| compound | functional | remark | formation energy of substitutional Pt on the Rh site (referenced to the elemental solids) [eV] |
|---|---|---|---|
| stepped Rh(211) with one Rh atom at a depth of 4.5 Å replaced by Pt | BEEF-vdW on rescaled rev-vdW-DF2 geometries | the same calculation in rev-vdW-DF2 missed its lab check on pure metals | -0.04 |